ZnNi12O6(OH)10F4 (Cm) | r2SCAN+U | enthalpy of formation: -1.36 eV atom⁻¹